Simulation summary

HfVS4 [P-3m1], In substituting for V, 1 in 6 / r2SCAN+D3(BJ) / density of states within about 0.4 eV of the Fermi level 0.338 states/eV per atom / spin polarisation near the Fermi level 81.55 % / net spin moment of the cell 4.122 μB / largest spin moment on one atom 1.354 μB
V8Ni [I4/mmm, tetragonal], neutral interstitial oxygen atom (O(i)), 27-atom cell / r2SCAN / density of states within about 0.4 eV of the Fermi level 0.987 states/eV per atom
TiCu2 [Fd-3m, cubic], palladium atom occupying a copper lattice site (PdCu), 1 in 16 / PBEsol+SOC / density of states within about 0.4 eV of the Fermi level 1.115 states/eV per atom / net spin moment of the cell 13.21 μB / largest spin moment on one atom 1.065 μB / largest orbital moment on one atom, in size 0.014 μB
Sr3MgY3S8 [R-3m, rhombohedral] / HSE12s / density of states within about 0.4 eV of the Fermi level 0.184 states/eV per atom